{"compound": "alpha-Al2O3", "space_group": "R-3c, No. 167", "system": "yttrium incorporated on the aluminum sublattice paired with the hydrogen interstitial, charge +1, atom: O with 1 H at 0.99 Å, 3 Al at 1.93 to 2.19 Å and 1 Y at 2.40 Å, 1.0 Å from the defect", "method": "PBEsol ΔSCF on r2SCAN geometries", "remark": "such values missed their lab check", "O 1s core-level shift relative to the perfect crystal [eV]": 2.20}
{"compound": "amorphous InGa3Zn2O8 capped with amorphous HfO2", "system": "O atom (bonded to 1 H at 1.00 Å, 1 Ga at 1.87 Å and 1 In at 2.13 Å; bonded to the added H; 2.5 Å into the amorphous InGa3Zn2O8 from the interface) at a Ga vacancy with added H (charge -2; 3.0 Å into the amorphous InGa3Zn2O8 from the interface) in a stack", "method": "HSE06 ΔSCF", "remark": "atoms' shifts narrowly missed their lab check; one small model of the interface; includes a wider rearrangement of the stack; an unsure alignment", "O 1s BE shift vs. the same atom without the defect [eV]": 1.26}
{"compound": "zircon-type HfSiO4", "system": "aluminum incorporated on the silicon sublattice paired with the hydrogen interstitial, charge 0, atom: O with 1 Al at 1.71 Å and 2 Hf at 2.03 to 2.19 Å, 1.7 Å from the defect", "method": "r2SCAN ΔSCF", "remark": "such values missed their lab check", "O 1s core-level shift relative to the perfect crystal [eV]": -0.85, "O 1s initial-state CLS vs. defect-free bulk [eV]": -0.74, "final-state contribution to the O 1s core-level shift relative to the perfect crystal [eV]": -0.11}
{"compound": "AlN(0001) with 3/4 ML of F (1 ML = one per top-layer Al atom)", "system": "O atom (bonded to 2 H, and to Al of the surface; donating 2 H bonds to F) of intact adsorbed H2O, surface coverage 1.00 nm⁻²", "method": "r2SCAN ΔSCF on r2SCAN+rVV10 geometries", "remark": "not checked against measurements; the slab has an unscreened polarization field; a bond of the surface opens", "E_B(O 1s) − E_B(O 1s of O bonded to 2 H in gas-phase H2O) [eV]": 0.64, "initial-state part of BE(O 1s) − BE(1s of O bonded to 2 H in H2O gas) [eV]": 2.74, "final-state effect on the O 1s core-electron binding energy shift from O bonded to 2 H in gaseous H2O [eV]": -2.10}
{"compound": "ZrO2/SiO2 on Si(001)", "system": "O atom (bonded to 2 Si at 1.60 to 1.68 Å with an angle of 146°; 2.5 Å from the defect's centre; at the Si/SiO2 interface at the channel's upper face) at interstitial H (charge +1; 0.9 Å into the Si from the Si/SiO2 interface at the channel's upper face) in a stack", "method": "HSE06 ΔSCF", "remark": "atoms' shifts narrowly missed their lab check; one small model of the interface", "O 1s BE shift vs. the same atom without the defect [eV]": 0.97}
{"compound": "amorphous HfO2 on amorphous Al2O3", "system": "O atom (bonded to 1 Al at 1.75 Å and 2 Hf at 2.08 to 2.13 Å; 2.1 Å from the defect's centre; 0.6 Å into the amorphous Al2O3 from the interface) at an O vacancy (charge +2; 1.9 Å into the amorphous Al2O3 from the interface) in a stack", "method": "PBEsol ΔSCF on HSE06 geometries", "remark": "atoms' shifts narrowly missed their lab check; one small model of the interface; includes a wider rearrangement of the stack", "O 1s chemical shift from the average binding energy in the bulk-like region of the amorphous Al2O3 in the absence of the defect [eV]": -0.07, "initial-state contribution to the O 1s core-level shift relative to the mean line position inside defect-free amorphous Al2O3 [eV]": 0.37, "O 1s binding energy shift arising from final-state effects, relative to the average line inside the amorphous Al2O3 in the absence of the defect [eV]": -0.44}
{"compound": "clean (001)-oriented monoclinic ZrO2 surface", "system": "O atom (in CH3O; bonded to C, and to 2 Zr of the surface) of reacted MeOH (split into CH3O (on Zr) and H (on O)), surface coverage 0.93 nm⁻²", "method": "PBEsol ΔSCF on r2SCAN+rVV10 geometries", "remark": "not checked against measurements; the surface is metastable, as it has a lower form; other products may be lower", "O 1s CLS (ref. O bonded to H and C in MeOH gas) [eV]": -2.10}
{"compound": "HfO2/SiO2 on s-Si0.75Ge0.25(001) (pseudomorphic to Si)", "system": "O atom (bonded to 2 Si at 1.62 Å with an angle of 148°; 3.3 Å from the defect's centre; 2.5 Å into the amorphous SiO2 from the Si0.75Ge0.25/SiO2 interface at the channel's upper face) at a Si dangling bond (backed by one Ge, one O and one Si) with added NH2 (charge 0; 0.3 Å into the amorphous SiO2 from the Si0.75Ge0.25/SiO2 interface at the channel's upper face) in a stack", "method": "PBEsol ΔSCF on HSE06 geometries", "remark": "atoms' shifts narrowly missed their lab check; one small model of the interface; the alloy is an ordered stand-in", "O 1s BE shift vs. the same atom without the defect [eV]": 0.11, "initial-state part of the defect-induced O 1s BE shift (same atom, with vs. without the defect) [eV]": 0.17, "ΔE_B^final(O 1s), screening term only, vs. the same atom without the defect [eV]": -0.06}